Computed values

formula	space group	system	method	enthalpy of dissolution per Al atom [eV]	enthalpy of dissolution per Al atom at saturation [eV]	relaxation volume of the Al solute [Å³]
α-divanadium carbide	-	Al as a dilute alloying solute	LDA	1.05	1.83	0.9
Ru3Mo	P-6m2, #187	Al as a dilute alloying solute	r2SCAN	-1.00	0.64	0.6
Zr3Si2	P4/mbm, #127	Al as a dilute alloying solute	r2SCAN	-0.59	0.18	4.2
Zr4N	Cmce	dilute Al solute	r2SCAN	0.33	1.66	-6.9